Calculated properties

amorphous mixed oxide of indium, gallium and zinc in the atomic proportions 2:3:1, In atom (bonded to 6 O; 3.52 Å from the defect) at an O vacancy (charge +2; the missing O was bonded to 1 In and 2 Ga; nearest metals Ga at 2.3 Å, Ga at 2.4 Å, In at 2.6 Å, Zn at 2.8 Å and Ga at 3.1 Å) | r²SCAN (remark: not checked against measurements; a learned potential made the glass; includes a lasting rearrangement of the glass; without the cell's charged background, about 0.2 eV higher per unit of positive charge; with the core hole its sign may differ) | initial-state In 1s binding energy relative to the average for indium in the defect-free film: -0.23 eV | initial-state indium 1s core-electron binding energy minus that of the same atom without the defect: 0.11 eV
Al(C2H5)2Cp adsorbed on Al-terminated Ni2Al3(10-11) | optB88-vdW//rev-vdW-DF2 (remark: the same calculation in rev-vdW-DF2 missed its lab check; an adsorbate's ring lies on the surface, and has nearly left its metal; some starts fell apart, so it may be short-lived) | formation energy (against Al(C2H5)2Cp(g)): -2.10 eV | formation energy (reference species: Al(s), CH4(g), H2(g)): 6.31 eV
alpha-cristobalite SiO2 (101) surface carrying 4.9 × 10¹⁴ single silanols/cm², those unreacted O-H bonds that were held in place (5 per cell) around the step O-H* + Ir(EtCp)(cod) → O-Ir(cod)* + EtCpH (cod = 1,5-cyclooctadiene), supercell cross-section 1.6 nm² | finite-field PBEsol (remark: not checked against measurements; another conformer than in r2SCAN+rVV10; each bond is taken as a local mode) | pre-reaction IR intensity summed over their stretching modes, with the field perpendicular to the surface: 35 km/mol
rutile GeO2, Sn–vacancy pair moving on the Ge sublattice, path: the lowest for long-range travel along one line, charge -4 | r²SCAN (remark: a rival form or path lies close; not checked against measurements) | Em(ΔV/V0 = -1.5%, hydrostatic strain): 2.984 eV | Em(ΔV/V0 = +1.5%, hydrostatic strain): 2.971 eV | migration energy at -2% biaxial strain in the (001) plane: 2.918 eV | migration energy at +2% biaxial strain in the (001) plane: 2.894 eV | activation energy for migration in the most favorable orientation, uniaxially stressed along [100] to -1% strain: 2.867 eV | activation energy for migration in the most favorable orientation, uniaxially stressed along [100] to +1% strain: 2.870 eV
8-formula-unit BaZrO3 perovskite supercell with 2 Sn substituted for Zr, one quasirandom cell at its zero-stress lattice parameters, P4/mmm space group, pseudocubic axes ordered a ≤ b ≤ c | PBEsol on r²SCAN+rVV10 geometries (remark: not checked against measurements; its symmetry isn't settled) | average Born effective charge of Zr along the a axis: 5.97 e | mean zirconium dynamical effective charge along the b axis: 5.97 e | average dynamical effective charge of zirconium in the c direction: 6.10 e | average Born effective charge of O along the a axis: -2.80 e | mean oxygen dynamical effective charge along the b axis: -2.80 e | average dynamical effective charge of oxygen in the c direction: -2.82 e
monoclinic HfO2(-111) hydroxylated to 2.3 bridged and 2.3 terminal OH groups/nm², surface Hf atom (bonded to 6 O, and to Cl of the adsorbate; 1.6 Å below the adsorbate-free surface's top heavy atom; one of 2 alike) beside intact adsorbed NbCl5, coverage 0.76 × 10¹⁴ cm⁻² | PBEsol ΔSCF on r²SCAN+rVV10 geometries (remark: its lab check passed, but had no case like this; a bond of the surface opens; less sure for a transition metal in a compound) | Hf 4f7/2 relative binding energy (substrate line set to zero): 0.16 eV
hydrogen-passivated Si(100)-2×1 surface with one H bonded to each dimer Si atom, reaction Si-H* + AlMe2Cl → Si-Me* + AlHMeCl (ligand's swap with surface hydrogen), slab area 1.18 nm² per cell | transition-state theory on RPBE//r²SCAN+rVV10 (remark: not checked against measurements) | log10 of the number of barrier crossings per second per free site from the gas at 1 Torr and 100 °C: -21.1 | log10 of the number of barrier crossings per second per free site from the gas at 1 Torr and 200 °C: -16.7 | log10 of the number of barrier crossings per second per free site from the gas at 1 Torr and 300 °C: -13.8 | log10 of the number of barrier crossings per second per free site from the gas at 1 Torr and 400 °C: -11.8
Ir [Fm-3m], cleavage through a sheet of Ag on Ir sites in the (111) plane, 3.91 Ag per nm² or 1 per 4 primitive cells of the plane, neutral cell, cut between atomic planes 2.22 Å apart | r²SCAN+rVV10 on r²SCAN geometries (remark: not checked against measurements) | change in rigid work of separation per Ag atom relative to the pure crystal: -0.85 eV | critical stress σc for rigid cleavage, estimated at the r²SCAN peak-stress opening: 39.5 GPa | relative change in maximum cleavage stress with respect to the pristine crystal, estimated at the separation where the r²SCAN traction peaks: -12.3 %
Co [Fm-3m, cubic], solute In on the (111) surface, unreconstructed stepped (332) surface, 11.3 Å wide terraces, close-packed B steps with triangular microfacets, one first-layer Co at the step bottom replaced by In every 7.3 Å along the step | r²SCAN+rVV10 on rescaled PBEsol geometries | local magnetic moment on In: 0.1 Bohr magnetons
product complex of the gas-phase ligand exchange MoH2Cp2 + TiCl4 → MoHCp2Cl + TiHCl3, total electron spin 0 | PBE0-D3(BJ)//ωB97X-D3(BJ) (remark: not checked against measurements) | enthalpy change from the free reactants at 298 K: 30.4 kJ/mol
I-doped CdTe (F-43m, 4.5×10²⁰ cm⁻³, 3.12% of Te sites substituted), neutral dopants in a periodic supercell, lattice constants fixed at the undoped r2SCAN+rVV10 values, without SOC | LAK on r²SCAN geometries (remark: not checked against measurements) | number of free electrons per dopant atom: 1
reaction Pt(CH3)2(cod)(g) + CH3CH2OH(g) → Pt(s) + cod(g) + CH3CHO(g) + 2 CH4(g), cod: 1,5-cyclooctadiene | optB88-vdW//rev-vdW-DF2 (remark: this method missed its lab check, putting depositions too far uphill) | E_elec(products) − E_elec(reactants): -0.90 eV | Gibbs free energy change at 200 °C for gaseous reactants and products each at 1 bar: -2.48 eV | Gibbs free energy change at 300 °C for gaseous reactants and products each at 1 bar: -2.78 eV | Gibbs free energy change at 400 °C for gaseous reactants and products each at 1 bar: -3.07 eV
an extra La atom in porous organosilicate glass (SiCOH) with two methyl groups to three Si, Fermi level at mid-gap | PBEsol on r²SCAN geometries (remark: not checked against measurements; the glass is a bond-switching model; a higher charge may be more stable) | energetically favoured charge state: 1 e
amorphous SiO2 on an amorphous InGaZnO4 substrate (structural model 2), In atom (bonded to 5 O at 2.05 to 2.21 Å; 1.8 Å from the defect's centre; 1.4 Å into the amorphous InGaZnO4 from the interface) at a Ga vacancy with added H (charge -2; 1.1 Å into the amorphous InGaZnO4 from the interface) in a stack | HSE06 ΔSCF (remark: atoms' shifts narrowly missed their lab check; one small model of the interface; includes a wider rearrangement of the stack; atoms move off their sites) | change in the same atom's In 3d binding energy on introducing the defect: -1.49 eV
precursor complex in the gas-phase ligand metathesis of Sc(CH3)Br2 with Al(CH3)3 giving Sc(CH3)2Br and Al(CH3)2Br, total electron spin 0 | ωB97X-D3(BJ) | aluminum–bromine distance for the bond that the reaction forms: 4.54 Å | bond order (Mayer) of the Al–Br bond formed on going from reactants to products: 0.00
monoclinic (P21/c) ZrO2 where Y occupies 3.12% of the cation sites and Cl occupies 1.56% of the anion sites, unstressed, disorder represented by a single Zr31YO63Cl quasirandom cell | r²SCAN+rVV10 (remark: not checked against measurements) | pseudocubic short-axis length: 5.145 Å | intermediate-length cell edge in the pseudocubic setting: 5.268 Å | longest pseudocubic lattice parameter: 5.273 Å
bare NiSi(010), in the setting Pnma, whose b is the shortest axis, C atom (in C2H6Pt; bonded to 3 H and Pt) of reacted Pt(MeCp)Me3 (split into C2H6Pt (on Ni and Si), C6H7 (on Ni and Si) and CH3 (on Si)), coverage 0.89 per nm² | r²SCAN ΔSCF on r²SCAN+rVV10 geometries (remark: not checked against measurements; the thin slab distorts; the surface is metastable, as it has a lower form; other products may be lower) | C 1s XPS chemical shift vs. C bonded to 3 H and Pt in gas-phase (MeCp)PtMe3 (adsorbate-free surface work function added): -1.14 eV | initial-state part of the C 1s shift (relative to C bonded to 3 H and Pt in gaseous Pt(MeCp)Me3, after adding the adsorbate-free surface's work function): 0.84 eV | final-state (screening) part of the C 1s shift (relative to C bonded to 3 H and Pt in gaseous Pt(MeCp)Me3, after adding the adsorbate-free surface's work function): -1.98 eV
ferroelectric LiNbO3 [R3c, rhombohedral], Er atom occupying a Nb lattice site | r²SCAN (remark: this charge state isn't settled) | Bader charge of the Er atom in charge state +3: 2.22 e | Bader charge of the Er atom in charge state +2: 2.21 e
α-Al2O3, C atom occupying an Al lattice site adjacent to a La atom occupying an Al lattice site, charge +2, spin 1/2, about C1 symmetry, nucleus: Al with 5 O at 1.79 to 1.97 Å, 2.69 Å from the atom with the most spin | PBEsol on HSE06 geometries | ²⁷Al quadrupolar coupling constant: 6.75 MHz | spin-up minus spin-down electron count in the atom's Voronoi cell: -0.002 electrons
amorphous mixed oxide of indium, gallium and zinc in the atomic proportions 1:4:1, Ga atom (bonded to 5 O; 3.39 Å from the defect) at an O vacancy (charge +2; the missing O was bonded to 2 Ga and 1 Zn; nearest metals Ga at 2.1 Å, Ga at 2.4 Å, Ga at 2.8 Å, Ga at 3.0 Å and Zn at 3.2 Å) | HSE06 on r²SCAN geometries (remark: such values missed their lab check; a learned potential made the glass) | ⁷¹Ga C_Q: -9.5 MHz
amorphous InGaZnO4 with a surface OH density of 6.9 nm⁻², Zr atom (in C4H12N2Zr; bonded to 2 N, and to 3 O of the surface) of the adsorbed product of the step O-H* + O-Zr(NMe2)3* → (O)2Zr(NMe2)2* + HNMe2 (earlier: Zr(NMe2)4 binds at O-H and loses NMe2 as HNMe2), coverage 0.86 × 10¹⁴ cm⁻² | PBEsol ΔSCF on r²SCAN+rVV10 geometries (remark: its lab check passed, but had no case like this; one small patch, and a learned potential made the glass; the surface is metastable, as it has a lower form; its calibration, in a metal, may not carry over; the product may have lower forms; less sure for a transition metal in a compound) | Zr 3d5/2 binding energy (referenced to the vacuum level of the adsorbate-free surface, calibrated to one measured line): 185.00 eV
pristine p(2×2)-reconstructed Ge(100) with buckled dimers, C atom (bonded to 3 H and N; one of 8 alike) of intact adsorbed Hf(NMe2)4, coverage 0.78 × 10¹⁴ cm⁻² | PBEsol ΔSCF on r²SCAN+rVV10 geometries (remark: not checked against measurements) | core-level shift of C 1s, referenced to C bonded to 3 H and N in isolated Hf(NMe2)4, mean of 8 such atoms: -0.03 eV
beta-Ga2O3 [C2/m], S on O's site next to S on O's site, charge +1, spin 1/2, on the O site with 3 Ga at a mean 1.91 Å and the O site with 3 Ga at a mean 1.91 Å, about Ci symmetry, nucleus: Ga with 5 O at 1.93 to 2.09 Å and 1 S at 2.36 Å, 2.36 Å from the atom with the most spin, mean of 2 alike | PBEsol on HSE06 geometries (remark: this charge is never the stable one; the isotropic part lacks core polarization) | Fermi contact term for ⁶⁹Ga: 230 MHz | Ga-69 dipolar hyperfine constant A_dip (A∥ = A_iso + 2A_dip): 15.1 MHz
surface reaction MoO2Cl2* + SiI3* → MoO2Cl* + SiClI3* on the mixed Mo/Si-terminated (110) surface of tetragonal MoSi2 | harmonic transition-state theory on RPBE//rev-vdW-DF2 | base-10 logarithm of the per-site forward rate constant in s⁻¹ at 200 °C and unit coverages: 1.2 | base-10 logarithm of the per-site forward rate constant in s⁻¹ at 300 °C and unit coverages: 3.3 | base-10 logarithm of the per-site forward rate constant in s⁻¹ at 400 °C and unit coverages: 4.7 | log10 of the reverse reaction rate per site in s⁻¹ at unit coverages and 300 °C: 6.9